First-principles data

rev-vdW-DF2//r2SCAN+rVV10 run on ZrCl4 adsorbed on amorphous SiO2 with 4.1 F per nm², coverage 0.69 per nm², intact (remark: not checked against measurements; one small patch, and a learned potential made the glass; the surface is metastable, as it has a lower form) finished: E_slab+ads − E_slab − E_ads,free = -0.47 eV